First-principles data

Within PBEsol ΔSCF on r²SCAN+rVV10 geometries, an N atom (in C2H6N; bonded to 2 C, and to 2 Mo of the surface) of reacted ZrCp(NMe2)3 (split into C9H17N2Zr (on Mo and O) and C2H6N (on Mo)) on O(2×1)/Mo(110) with threefold-hollow adsorption at θ_O = 0.5 (coverage 0.89 per nm²) (remark: not checked against measurements; other products may be lower) is found to have a N 1s XPS chemical shift vs. N bonded to 2 C and Zr in gas-phase CpZr[N(CH3)2]3 (adsorbate-free surface work function added) of 0.53 eV.
Within ωB97M-V with measured sublimation enthalpies, the reaction Ru(C6H6)(tmm)(g) + 4 CH3CH2OH(g) → Ru(s) + 4 CH3CHO(g) + 5 C2H4(g) (tmm: trimethylenemethane) (remark: this method missed its lab check) is found to have an enthalpy of reaction at 298 K of 2.11 eV.
polar orthorhombic (Pca21) ZrO2 with Y on 12.5% of the cation sites and compensating vacancies on 3.12% of the O sites, with the dopants filling adjacent cation planes in turn, normal to the polar phase's c axis (stress-free, Zr28Y4O62 cell, single domain, axis 1 the long one and 3 along the polarization as counted from fluorite) was studied in HSE06 (remark: not checked against measurements; the polar phase is strongly distorted; functionals disagree widely), where its piezoelectric modulus d33 equals 2.0 pm/V and its d33,f with in-plane substrate clamping, along c equals 1.35 pm/V.
The carbon-germanium pair (C_Si–Ge_Si) in low quartz (O2Si) (charge +1, spin 1/2, about C1 symmetry, nucleus: Si with 4 O at 1.61 to 1.62 Å, 3.49 Å from the atom with the most spin) was studied in DD-PBE0 on HSE06 geometries, where its site spin magnetisation (Voronoi-cell integration) equals 0.000 electrons.
Within a collision-limit estimate on r²SCAN-D4//PBE0-D3(BJ), the gas-phase reaction Si(SiMe3)4 → Si(SiMe3)3 + SiMe3 (remark: not checked against measurements) is found to have a log₁₀ of the upper-bound high-pressure-limit rate coefficient in s⁻¹ at 200 °C of -11.3, a log₁₀ of the upper-bound high-pressure-limit rate coefficient in s⁻¹ at 300 °C of -5.6 and a log₁₀ of the upper-bound high-pressure-limit rate coefficient in s⁻¹ at 400 °C of -1.6.
Within PBEsol, Ca and Ge co-doped wurtzite AlN (16.7% and 16.7% of cation sites, respectively) (stress-free, one quasi-random Al32Ca8Ge8N48 cell) is found to have a piezoelectrically stiffened longitudinal sound velocity along the c axis of 8.88 km s⁻¹.
the ionizing electron–YCl3(AsH3) collision in the gas phase that yields the YCl3 cation, a neutral AsH3 fragment and 2 free electrons was studied in B2GP-PLYP-D3(BJ)//ωB97X-D3(BJ) (remark: not checked against measurements), where its thermochemical threshold at 0 K equals 11.48 eV.
Hf(NEt2)4 adsorbed on Si(100)-(2×1), with one OH and one H on each dimer, and every OH on the same side of the row (coverage 0.42 per nm², intact) was studied in HSE06-D3//r²SCAN+rVV10 (remark: not checked against measurements; at best metastable, as a reacted form is lower in r2SCAN+rVV10), where its E_ad (negative values indicate attraction to the surface) equals -1.07 eV.
Within r2SCAN, C_Si at the (110) twin boundary of MnP-type NiSi (one solute atom per 0.68 nm²) (remark: not checked against measurements; the fracture surfaces are metastable) is found to have a Rice-Wang change in work of separation per solute atom, solute at its most stable site on either fracture surface (negative if embrittling) of -1.06 eV, a ΔW_sep (solute at its lowest-energy fracture-surface site) of -0.25 J/m^2 and an E_seg^FS (substitutional in bulk NiSi → lowest-energy site on either fracture surface, negative = bound) of -1.58 eV.
Within LAK on r²SCAN geometries, an H atom (of a hydroxyl; nearest O at 0.987 and 2.00 Å; its O has Zn at 2.01 Å (which has 4 O), In at 2.28 Å (6 O), In at 2.30 Å (5 O)) at interstitial H (charge +1; as a hydroxyl; nearest metals Zn at 2.4 Å, In at 2.6 Å, In at 2.7 Å, Zn at 2.9 Å and Zn at 3.0 Å) in amorphous InGaZnO4 generated with a cooling rate of 3 K/ps (remark: such values missed their lab check, which had only other elements; a learned potential made the glass) is found to have a ²H quadrupole coupling C_Q (eQV_zz/h) of 0.234 MHz and an asymmetry parameter η of the electric field gradient tensor of 0.04.
Within LC-ωPBE-D3(BJ)/SMD//B3LYP-D4 with no outer waters, [TiO(H2O)5]²⁺ + C2H4O2 ⇌ [TiO(C2H4O2)(H2O)4]²⁺ + H2O in water (ligand, in any protonation state: acetate) (remark: not checked against measurements, and ωB97M-V/SMD's mean absolute error on binding constants is 8.1 log units) is found to have a log K at 25 °C of -2.8.
Within r2SCAN, Ca and Ti co-doped wurtzite AlN (8.33% and 8.33% of cation sites, respectively) ((0001) film at -1% biaxial strain, one quasi-random Al40Ca4Ti4N48 cell, single domain) (remark: the same calculation in r2SCAN+rVV10 missed its lab check) is found to have a d33,f (clamped film, out-of-plane) of 4.37 pm/V.
An O atom (bonded to 3 In and 1 Zn; to 3 In without the defect; 3.63 Å from the defect) at an O vacancy holding one H (charge +1; as H on metal; the missing O was bonded to 3 In and 1 Zn; nearest metals Zn at 1.6 Å, In at 2.1 Å, In at 2.6 Å, Zn at 3.0 Å and In at 3.0 Å) in non-crystalline In–Ga–Zn oxide with [In]:[Ga]:[Zn] = 5:1:3 was studied in HSE06 on r²SCAN geometries (remark: such values missed their lab check; a learned potential made the glass), where its ¹⁷O quadrupole coupling C_Q (eQV_zz/h) equals 3.68 MHz.
Zn and Si co-doped wurtzite AlN (4.17% and 4.17% of cation sites, respectively) (stress-free, one quasi-random Al44Zn2Si2N48 cell) was studied in LDA (remark: the same calculation in r2SCAN+rVV10 missed its lab check), where its ε_∞ perpendicular to c equals 4.52 and its optical dielectric constant along the c-axis equals 4.74.
the gas-phase reaction SiCl2(NCMe) → SiCl2 + MeCN (NCMe: acetonitrile) was studied in CCSD(T)//PBE0-D3(BJ) (remark: not checked against measurements), where its bond dissociation enthalpy at 298 K equals 34.2 kJ/mol.
Within PBEsol, perovskite-structured SrZrO3 ((111) film at +2% biaxial strain, space group P21/c, pseudocubic axes a ≤ b ≤ c, single domain at 0 K and fixed strain) (remark: not checked against measurements) is found to have a through-thickness large-signal dielectric constant κ for a ±1 MV/cm field swing of 38.4, an out-of-plane polarization change ΔP_⊥ under an applied field of 1 MV/cm of 3.31 μC/cm² and an out-of-plane energy storage density at 1 MV/cm of 1.66 J/cm³.
Y- and Ta-codoped o-HfO2 (Pca2₁), Y at 3.12% and Ta at 3.12% of the cation sublattice (stress-free, one quasi-random Hf30YTaO64 cell, lowest unconstrained path found for polarization reversal in 32 formula units) was studied in PBEsol (remark: not checked against measurements), where its ferroelectric switching energy barrier equals 57.4 meV per formula unit.
Re-substituted 2H-MoSe2 (P63/mmc, 12.5% of the Mo sublattice, 2.0×10²¹ dopants/cm³) (bulk layered crystal, periodic array of neutral dopants, at the undoped r2SCAN+rVV10 lattice, no spin-orbit coupling) was studied in LAK on r²SCAN+rVV10 geometries (remark: not checked against measurements; the sampled k-points may miss some valleys), where its Fermi level position above the CBM (pristine host, same electron density, compensating jellium) equals 0.231 eV.
Within LAK + defect scattering theory, antisite silicon on the hafnium sublattice in hafnium silicide Hf2Si [I4/mcm] (remark: not checked against measurements) is found to have a Δρ_0,avg/c in the dilute limit of 24.6 μΩ cm per at.%.
Within HSE06, O on Se's site in 2H-WSe2 [P63/mmc] is found to have a sole stable charge state of 0.00 e.
Within r²SCAN+rVV10//rev-vdW-DF2, BF* dissociation to B* and F* on the W(110) surface (remark: the same calculation in rev-vdW-DF2 missed its lab check) is found to have a reaction barrier measured from the adsorbed reactant of 1.39 eV.
Within a collision-limit estimate on ωB97M(2)//PBE0-D3(BJ), the gas-phase reaction AlCl2(SH) → AlCl2 + SH (remark: not checked against measurements) is found to have a log₁₀ of the upper-bound high-pressure-limit rate coefficient in s⁻¹ at 200 °C of -25.5, a log₁₀ of the upper-bound high-pressure-limit rate coefficient in s⁻¹ at 300 °C of -18.0 and a log₁₀ of the upper-bound high-pressure-limit rate coefficient in s⁻¹ at 400 °C of -12.8.
The reaction Si-O + HF → Si-F + H-O of one molecule with one Si-O bond in Si40O40N18C10H14 model of amorphous SiOCN with 11 at.% hydrogen (lowest found in a search over such bonds) was studied in r²SCAN on r²SCAN+rVV10 geometries (remark: barely checked against measurements; the glass is a bond-switching model; probably about 0.2 eV too low, to judge by coupled cluster on molecules), where its E_TS (vs. free gas + empty glass) equals 0.25 eV.
Within transition-state theory on rev-vdW-DF2//r²SCAN+rVV10, the reaction MoOCl4 → MoOCl3* + Cl* on bare amorphous HfO2 (1.19 nm² cell, gas at 10 Pa) (remark: this method missed its lab check on sticking probabilities; an upper limit; no saddle was found; one patch of a glass that a learned potential made) is found to have a log10 of the reaction probability at 250 °C of 0.0.
Within RPBE//rev-vdW-DF2, the reaction CCCCC* → CCCC* + C* on Si-terminated MnP-type RhSi(011) (axes b < a < c) is found to have a reaction barrier measured from the adsorbed reactant of 1.79 eV.
Within HSE06-D3(BJ)//r²SCAN+rVV10, the etch step (*N)2(*NH)SnF + HF(g) + H2O(g) → (*N)2SnF2···*NH2 + H2O(g) (HF adding across the Sn-N back bond (to *NH), with H2O as the proton's relay; Sn in place of the reacting Si atom) on β-Si3N4(0001) with 6.0 NH2 and 6.0 NH per nm² (1.50 nm² cell) is found to have a theoretical band gap of the thin slab before the reaction step, including surface states of 4.31 eV, an E_HOMO (slab, before reaction, vs. vacuum) of -5.14 eV, an energy of the lowest unoccupied state of the initial slab, referenced to vacuum of -0.82 eV, a theoretical HOMO–LUMO gap of the thin slab at the transition state, including surface states of 4.43 eV, a theoretical thin-slab E_gap incl. surface states after reaction and desorption of any volatile product of 4.42 eV and a highest occupied energy level of the slab relative to vacuum after the reaction step and removal of any gaseous product of -5.31 eV.
Within a collision-limit estimate on ωB97M-V//PBE0-D3(BJ) with Lindemann falloff, the gas-phase reaction Ni(dmap)2 → Ni(CH3NCH2CH(CH3)O)(dmap) + CH3 (dmap: 1-dimethylamino-2-propoxide) (remark: not checked against measurements; a ground state's spin is unsure) is found to have an upper bound on the rate constant as log10(k/s⁻¹), 300 °C, 100 Pa N2 of -8.2.
Within HSE06 ΔSCF on r²SCAN geometries, gallium-site zirconium in CuAu-I ordered In0.5Ga0.5As [P-4m2] (In and Ga in alternate (001) planes (the real alloy is mostly random), charge +1, atom: In with 4 As at 2.62 to 2.65 Å, 4.2 Å from the defect) (remark: such values missed their lab check, which had only other elements; one k-point can split like atoms by about 0.3 eV) is found to have an In 3d core-level binding energy shift from the defect-free crystal of 0.26 eV.
the reaction Mo((CH3)3CNH)(NH2)* → Mo((CH3)3CNH2)(NH)* on Mo/N-terminated β-Mo2N(001) was studied in optB88-vdW//rev-vdW-DF2 (remark: this method puts whole depositions too far uphill; the program warned about an electronic state), where its reaction energy for separately adsorbed reactants and products equals 1.03 eV.
Within one-shot HSE06 on r²SCAN+rVV10 orbitals and geometries, a freestanding (100)-oriented ZrO2 thin film 6 cation layers thick, cut from the ferroelectric orthorhombic Pca2_1 phase (polar axis c, 2×1 cell, bare) (remark: not checked against measurements; the k-mesh can miss a band edge) is found to have an ionisation energy (mean of both faces) of 8.34 eV, a mean of the top- and bottom-surface EAs of 3.12 eV and a theoretical bandgap energy (counting any surface states) of 5.2 eV.
Within ωB97M-V//ωB97X-D3(BJ), the loss of Cl⁻ from MoH2Cl3 on gas-phase electron attachment to leave neutral MoH2Cl2 (remark: not checked against measurements) is found to have a thermochemical threshold at 0 K of -0.37 eV.
Within DD-r²SCAN, the vacancy-vacancy pair (V_Ga–V_N) in wurtzite GaN (net spin 2 μB at charge +2 and 1 μB at charge +1) is found to have a ΔQ (+2/+1) of 1.82 amu^½ Å and a largest shift in atomic position between the relaxed +2 and +1 charge states of 0.14 Å.